As measured, LaNi5 (P6/mmm) has a bulk modulus of 127 GPa (hexagonal).
Q: What does r2SCAN meta-GGA give for CaCu5-type lanthanum pentanickel?
A: The bulk modulus is 147 GPa.